With RPBE, we obtain for interstitial carbon in the asymmetric Σ75 52.2° grain boundary (3 -4 0)/(2 -11 10) of body-centred cubic molybdenum (position 87 in the MLIP stability order of 140 sites (most stable = 1), coverage of 0.67 solute atoms per nm²) (remark: not checked against measurements) a segregation energy from its most stable site in bulk Mo (negative if bound) of -0.57 eV.